Computed values

With r²SCAN, we obtain for La4ThP3S2 (I4/mmm) a ρ_calc of 5.95 g/cm3, a signed distance to the hull of all other phases (positive above) of 18 meV atom⁻¹, an atomisation energy per atom of 5.85 eV per atom and a N(EF) of 0.39 per eV per atom.